Calculations on the band of the Ge-H stretch of GeH bonded to three Si (one mode per cell) at the reacting site before the step Cl* + H* → HCl(g) (at neighbouring atoms of two dimers in one row (Si-Cl and Ge-H)) on otherwise clean Si(001)-(2×1) surface (2.4 nm² supercell) with r²SCAN+rVV10 (remark: not checked against measurements; this method's intensities are noisy on Si and Ge, and weak ones by twofold or more) yield an infrared intensity (per cell, field normal to the surface) of 17 km/mol.